First-principles data

At the r²SCAN level, Tc3Nb3Rb2Te6 in No. 6 shows a formation enthalpy of -0.7 eV per atom.

According to r2SCAN+U+rVV10, CrK2Cl4 in No. 123 has a formation enthalpy of -1.9 eV per atom. As measured, CrK2Cl4 (phase not stated) has a formation enthalpy of -303.6 kcal/mol, or -1.881 eV/atom.

According to r²SCAN, LiAsSe2 in Pnma has a formation enthalpy of -0.6 eV per atom.

According to r²SCAN, ordered Ga1.5Al1.5O3N in No. 166 has a formation enthalpy of -2.2 eV per atom.

According to r²SCAN, Ni3S2 in No. 11 has a formation enthalpy of -0.3 eV per atom. Measurements on Ni3S2 (hexagonal, R32) find a formation enthalpy of -216.3 kJ/mol (298 K).

At the HSE level, UO2 in Cmce shows a formation enthalpy of -3.8 eV per atom. When UO2 (CaF2 type, Fm-3m) is measured, the formation enthalpy is -1084 kJ/mol (298 K).

At the GGA-PBE level, ScFe2Rh5 in I4/mmm shows a formation enthalpy of -0.3 eV per atom.

According to r²SCAN, CoV2O6 in P42/mnm has a formation enthalpy of -2.2 eV per atom.

According to r2SCAN+rVV10, RbCs2Te2 in No. 166 has a formation enthalpy of -1.1 eV per atom.

According to r²SCAN, Cu3BiS3 in No. 148 has a formation enthalpy of -0.2 eV per atom. As measured, Cu3BiS3 (P212121) has a formation enthalpy of -209.9 kJ/mol (298 K, EMF).

At the GGA-PBE level, La2RhAsTe in P63/mmc shows a formation enthalpy of -1.4 eV per atom.

According to r2SCAN+U, MoMn3Ba4O12 in No. 160 has a formation enthalpy of -2.6 eV per atom.

According to r²SCAN, CrScO3 in No. 62 has a formation enthalpy of -3.1 eV per atom.

At the HSE level, Be3H4F2 in No. 5 shows a formation enthalpy of -1.1 eV per atom.

At the r2SCAN+U+rVV10 level, TiCl3 in C2 shows a formation enthalpy of -1.8 eV per atom. In the lab, TiCl3 (phase not stated) shows a formation enthalpy of -172.3 kcal/mol, or -1.868 eV/atom (298 K, reduction equilibria).

At the r²SCAN level, NbTi2O3 in No. 123 shows a formation enthalpy of -2.5 eV per atom.

At the GGA-PBE level, wurtzite MgTe shows a formation enthalpy of -0.9 eV per atom. Experimentally, it has a formation enthalpy of -208 kJ/mol (wurtzite (B4), 298 K).

At the r²SCAN level, AuRbO in No. 139 shows a formation enthalpy of -0.9 eV per atom.

At the r²SCAN level, AlZnLi3S4 in No. 4 shows a formation enthalpy of -1.4 eV per atom.

At the r²SCAN level, CuTlS in No. 62 shows a formation enthalpy of -0.3 eV per atom. When CuTlS (phase not stated) is measured, the formation enthalpy is -88.3 kJ/mol (298 K, EMF).

At the r2SCAN+rVV10 level, GdRb3Cl6 in No. 14 shows a formation enthalpy of -2.5 eV per atom.

At the r2SCAN+rVV10 level, UB4H16 in No. 97 shows a formation enthalpy of -0.1 eV per atom.

At the r²SCAN level, LaCu4Be2 in I4/mmm shows a formation enthalpy of 0.0 eV per atom.

According to r2SCAN+U+rVV10, orthorhombic MnBiO3 has a formation enthalpy of -1.7 eV per atom.